{"compound": "Ag3 Cu3 Pt2", "space_group": "C2/m, monoclinic", "method": "vdW-DF2", "remark": "doubtful: it includes the strain energy of another functional's geometry", "formation energy per atom [eV per atom]": 0.14}
{"compound": "Au2 O1 Rb4", "space_group": "C2/m, monoclinic", "method": "HSE06", "computed electronic band gap [eV]": 1.54}
{"compound": "Sr2AuZn3", "space_group": "Fmmm", "system": "Ga substituting for Zn (site 2 of 2), 1 in 18", "method": "PBEsol", "D(E) averaged from about 0.4 eV below to about 0.4 eV above EF [states/eV per atom]": 0.602}
{"compound": "B2 Ga1 N3", "space_group": "Amm2, orthorhombic", "method": "mTASK", "me* [m0]": 0.57}